Simulation summary

According to HSE, NaLi₂WO₃F₃ (No. 146) has an average electron effective mass of 4.18 m0.

According to r²SCAN, NbRu₂Al (No. 225) (+0.8% strain applied along the [001] axis) (remark: without LO-TO splitting) has a highest Γ-point phonon frequency of 307 cm^-1.

According to HSE, Li2AgIrCl6 (P-3m1) has a calculated band gap Eg of 3.47 eV.

At the HSE06+D3 level, GaCl2I (C2/m) (at 6 GPa) shows a volume of 25.8 Å^3/atom.

At the B3PW91 level, Ga₆P₂As₃Sb (No. 115) (under biaxial strain of +3% in the (001) plane) shows a calculated band gap Eg of 1.29 eV.

At the r²SCAN level, silver hydride (No. 194) shows an average DOS within approximately ±0.2 eV of the Fermi level of 0.122 states/eV per atom.

According to DD-RSH-CAM, YAlN₂ (No. 156) (+3% strain applied along the [1-100] axis) has a calculated direct band gap of 3.617 eV.

According to GGA-PBEsol, MgZnSeTe (R3m) (+1.6% biaxial strain in the (0001) plane) (remark: without LO-TO splitting) has a highest Γ-point phonon frequency of 262 cm^-1.